First-principles data

4H-SiC, B atom occupying a C lattice site paired with a Ge atom occupying a Si lattice site, in its lowest form at each charge / DFT-HSE06 (remark: not checked against measurements) / change in formation energy at a hydrostatic volume change of -1.5% (charge 0) 165 meV / change in formation energy at a hydrostatic volume change of +1.5% (charge 0) -162 meV / change in formation energy at -2% biaxial strain in the (001) plane (charge 0) 301 meV / change in formation energy at +2% biaxial strain in the (001) plane (charge 0) -367 meV / change in formation energy at -1% strain under uniaxial stress along [100] in the most favourable orientation (charge 0) -5 meV / change in formation energy at +1% strain under uniaxial stress along [100] in the most favourable orientation (charge 0) -114 meV
monoclinic Ga$_2$O$_3$, Li atom occupying a Ga lattice site paired with a Si atom occupying a Ga lattice site, in its lowest form at each charge / DFT-HSE06 (remark: the supercell may bias an open shell's anisotropy; not checked against measurements) / change in formation energy at a hydrostatic volume change of -1.5% (charge 0) -51 meV / change in formation energy at a hydrostatic volume change of +1.5% (charge 0) 39 meV / change in formation energy at -2% biaxial strain in the (001) plane (charge 0) -38 meV / change in formation energy at +2% biaxial strain in the (001) plane (charge 0) -48 meV / change in formation energy at -1% strain under uniaxial stress along [100] (charge 0) 24 meV / change in formation energy at +1% strain under uniaxial stress along [100] (charge 0) -28 meV
cubic BAs (space group F-43m), Ti atom occupying a B lattice site, in its lowest form at each charge / DFT-HSE06 (remark: not checked against measurements) / change in formation energy at a hydrostatic volume change of -1.5% (charge 0) 288 meV / change in formation energy at a hydrostatic volume change of +1.5% (charge 0) -281 meV / change in formation energy at -2% biaxial strain in the (001) plane in the most favourable orientation (charge 0) 465 meV / change in formation energy at +2% biaxial strain in the (001) plane in the most favourable orientation (charge 0) -649 meV / change in formation energy at -1% strain under uniaxial stress along [110] in the most favourable orientation (charge 0) 113 meV / change in formation energy at +1% strain under uniaxial stress along [110] in the most favourable orientation (charge 0) -158 meV
ZrHfO$_4$ (space group Pc), N atom occupying an O lattice site paired with a W atom occupying a Hf lattice site, an ordered alloy, in its lowest form at each charge / DFT-HSE06 (remark: the supercell may bias an open shell's anisotropy; not checked against measurements) / change in formation energy at a hydrostatic volume change of -1.5% (charge 0) 30 meV / change in formation energy at a hydrostatic volume change of +1.5% (charge 0) -42 meV / change in formation energy at -2% biaxial strain in the (001) plane (charge 0) 39 meV / change in formation energy at +2% biaxial strain in the (001) plane (charge 0) -122 meV / change in formation energy at -1% strain under uniaxial stress along [100] (charge 0) 52 meV / change in formation energy at +1% strain under uniaxial stress along [100] (charge 0) -62 meV
C (space group Fd-3m), substitutional As paired with substitutional Be, in its lowest form at each charge / DFT-HSE06 / change in formation energy at a hydrostatic volume change of -1.5% (charge 0) 563 meV / change in formation energy at a hydrostatic volume change of +1.5% (charge 0) -554 meV / change in formation energy at -2% biaxial strain in the (001) plane in the most favourable orientation (charge 0) 1297 meV / change in formation energy at +2% biaxial strain in the (001) plane in the most favourable orientation (charge 0) -1322 meV / change in formation energy at -1% strain under uniaxial stress along [110] in the most favourable orientation (charge 0) 244 meV / change in formation energy at +1% strain under uniaxial stress along [110] in the most favourable orientation (charge 0) -396 meV
bixbyite Y$_2$O$_3$, Al atom occupying an Y lattice site paired with a Ge atom occupying an Y lattice site, in its lowest form at each charge / DFT-HSE06 (remark: not checked against measurements) / change in formation energy at a hydrostatic volume change of -1.5% (charge -1, Fermi level at the valence band top) -109 meV / change in formation energy at a hydrostatic volume change of +1.5% (charge -1, Fermi level at the valence band top) 88 meV / change in formation energy at -2% biaxial strain in the (001) plane in the most favourable orientation (charge -1, Fermi level at the valence band top) -282 meV / change in formation energy at +2% biaxial strain in the (001) plane in the most favourable orientation (charge -1, Fermi level at the valence band top) -13 meV / change in formation energy at -1% strain under uniaxial stress along [110] in the most favourable orientation (charge -1, Fermi level at the valence band top) -69 meV / change in formation energy at +1% strain under uniaxial stress along [110] in the most favourable orientation (charge -1, Fermi level at the valence band top) -18 meV
cassiterite (SnO$_2$), Zr atom occupying a Sn lattice site, in its lowest form at each charge / DFT-HSE06 (remark: not checked against measurements) / change in formation energy at a hydrostatic volume change of -1.5% (charge 0) 50 meV / change in formation energy at a hydrostatic volume change of +1.5% (charge 0) -47 meV / change in formation energy at -2% biaxial strain in the (001) plane (charge 0) 75 meV / change in formation energy at +2% biaxial strain in the (001) plane (charge 0) -56 meV / change in formation energy at -1% strain under uniaxial stress along [100] (charge 0) 7 meV / change in formation energy at +1% strain under uniaxial stress along [100] (charge 0) -7 meV
anatase TiO$_2$ (space group I4$_1$/amd), F atom occupying an O lattice site paired with an Y atom occupying a Ti lattice site, in its lowest form at each charge / DFT-HSE06 (remark: not checked against measurements) / change in formation energy at a hydrostatic volume change of -1.5% (charge 0) 300 meV / change in formation energy at a hydrostatic volume change of +1.5% (charge 0) -300 meV / change in formation energy at -2% biaxial strain in the (001) plane (charge 0) 430 meV / change in formation energy at +2% biaxial strain in the (001) plane (charge 0) -423 meV / change in formation energy at -1% strain under uniaxial stress along [100] in the most favourable orientation (charge 0) 48 meV / change in formation energy at +1% strain under uniaxial stress along [100] in the most favourable orientation (charge 0) -123 meV
wurtzite GaN (space group P63mc), F on N's site next to Mg on Ga's site, in its lowest form at each charge / DFT-HSE06 (remark: not checked against measurements) / change in formation energy at a hydrostatic volume change of -1.5% (charge +1, Fermi level at the valence band top) 134 meV / change in formation energy at a hydrostatic volume change of +1.5% (charge +1, Fermi level at the valence band top) -136 meV / change in formation energy at -2% biaxial strain in the (001) plane (charge +1, Fermi level at the valence band top) 331 meV / change in formation energy at +2% biaxial strain in the (001) plane (charge +1, Fermi level at the valence band top) -236 meV / change in formation energy at -1% strain under uniaxial stress along [100] in the most favourable orientation (charge +1, Fermi level at the valence band top) 90 meV / change in formation energy at +1% strain under uniaxial stress along [100] in the most favourable orientation (charge +1, Fermi level at the valence band top) -37 meV
monoclinic HfO$_2$ (space group P2$_1$/c), Y atom occupying a Hf lattice site paired with the H interstitial, in its lowest form at each charge / DFT-HSE06 (remark: not checked against measurements) / change in formation energy at a hydrostatic volume change of -1.5% (charge 0) 130 meV / change in formation energy at a hydrostatic volume change of +1.5% (charge 0) -142 meV / change in formation energy at -2% biaxial strain in the (001) plane (charge 0) 352 meV / change in formation energy at +2% biaxial strain in the (001) plane (charge 0) -317 meV / change in formation energy at -1% strain under uniaxial stress along [100] (charge 0) 48 meV / change in formation energy at +1% strain under uniaxial stress along [100] (charge 0) -55 meV
InP, S atom occupying a P lattice site paired with an In monovacancy, in its lowest form at each charge / DFT-HSE06 / change in formation energy at a hydrostatic volume change of -1.5% (charge -2, Fermi level at the valence band top) -132 meV / change in formation energy at a hydrostatic volume change of +1.5% (charge -2, Fermi level at the valence band top) 105 meV / change in formation energy at -2% biaxial strain in the (001) plane in the most favourable orientation (charge -2, Fermi level at the valence band top) -340 meV / change in formation energy at +2% biaxial strain in the (001) plane in the most favourable orientation (charge -2, Fermi level at the valence band top) -150 meV / change in formation energy at -1% strain under uniaxial stress along [110] in the most favourable orientation (charge -2, Fermi level at the valence band top) -149 meV / change in formation energy at +1% strain under uniaxial stress along [110] in the most favourable orientation (charge -2, Fermi level at the valence band top) -38 meV
beta-Si$_3$N$_4$ (space group P6$_3$/m), C atom occupying a Si lattice site paired with a Ge atom occupying a Si lattice site, in its lowest form at each charge / DFT-HSE06 (remark: not checked against measurements) / change in formation energy at a hydrostatic volume change of -1.5% (charge -2, Fermi level at the valence band top) 54 meV / change in formation energy at a hydrostatic volume change of +1.5% (charge -2, Fermi level at the valence band top) -64 meV / change in formation energy at -2% biaxial strain in the (001) plane (charge -2, Fermi level at the valence band top) -113 meV / change in formation energy at +2% biaxial strain in the (001) plane (charge -2, Fermi level at the valence band top) 7 meV / change in formation energy at -1% strain under uniaxial stress along [100] in the most favourable orientation (charge -2, Fermi level at the valence band top) -44 meV / change in formation energy at +1% strain under uniaxial stress along [100] in the most favourable orientation (charge -2, Fermi level at the valence band top) -16 meV